Computed values

Tl3CuZn2F9 (space group #12) by r2SCAN+U → energy above the convex hull 9 meV per atom, mass per unit volume 7.71 g cm⁻³, spin-orbit-corrected formation energy per atom -2.171 eV per atom
Li2PbRh2O6 (space group C2/m) by r2SCAN with spin–orbit coupling → valence-band spin splitting 0.00 meV, coefficient α of the SOC-induced valence-band spin splitting 0.00 eV Å, conduction band spin-splitting energy 0.00 meV, conduction-band spin-splitting coefficient α 0.00 eV Å
Rb3HoSb2Te6 (space group C2/m) by DFT-HSE06 (remark: 4f levels left out) → calculated smallest direct gap 1.96 eV, calculated band gap in the presence of spin-orbit coupling 1.71 eV, calculated spin-orbit-corrected direct band-gap energy 1.84 eV
TiPTe (space group #71) by DFT-r2SCAN → color coordinate L* 74, a* (CIELAB colour) 1, yellowness (b*) -4, CIELAB chroma 4
Eu2MgIrO6 (space group #14) by DFT-r2SCAN → elastic modulus c11 244 GPa, elastic modulus c12 133 GPa, elastic modulus c13 116 GPa, elastic modulus c22 223 GPa, elastic modulus c23 111 GPa, elastic modulus c33 280 GPa
CaIrGe (space group #129) by DFT-r2SCAN → DOS at the Fermi level 0.51 per eV per atom
Sr7O(BO3)4 (space group #15) by DFT-r2SCAN → closest B–O contact distance 1.36 Å, closest Sr–O contact distance 2.39 Å
Y6Rh2In (space group #71) by DFT-r2SCAN → 4d-projected electron count per Y site in the occupied bands 2.0, E_F-referenced center of mass of the occupied Y 4d partial DOS -1.63 eV, 4d-projected electron count per Rh site in the occupied bands 8.4, E_F-referenced center of mass of the occupied Rh 4d partial DOS -2.65 eV, 5s-projected electron count per In site in the occupied bands 1.2, E_F-referenced center of mass of the occupied In 5s partial DOS -5.74 eV